- clean Ge(100)-p(2×2) surface with asymmetric dimers, Zr atom (in C6H18N3Zr; bonded to 3 N, and to 2 Ge of the surface) of the adsorbed product of the step Zr(NMe2)4 → Zr(NMe2)3* + NMe2*, adsorbed at an areal density of 0.78/nm²: r2SCAN ΔSCF on r2SCAN+rVV10 geometries (remark: not checked against measurements; the product may have lower forms; less sure for a transition metal in a compound) initial-state part of the Zr 3d5/2 shift (relative to Zr bonded to 4 N in gaseous Zr(NMe2)4) 2.23 eV
- (0001) face of beta-Si<sub>3</sub>N<sub>4</sub> with surface densities of 6.0 nm⁻² F and 6.0 nm⁻² NH, Zr atom (bonded to 4 Cl, and to F of the surface) of intact adsorbed ZrCl4, adsorbed at an areal density of 0.67/nm²: r2SCAN ΔSCF on r2SCAN+rVV10 geometries (remark: not checked against measurements; less sure for a transition metal in a compound) initial-state contribution to the zirconium 3d5/2 chemical shift from zirconium with 4 bonded chlorine neighbours in ZrCl<sub>4</sub> vapour -0.23 eV